Simulation summary

CsLiTe2Zn in I-4m2, tetragonal by derived from the RPA on the volume (on r²SCAN's orbitals) -> density by the RPA 4.971 g/cm³
ordered MoTe0.5Se1.5 in P3m1, trigonal by derived from the RPA on the volume (on r²SCAN's orbitals) -> density by the RPA 7.10 g/cm³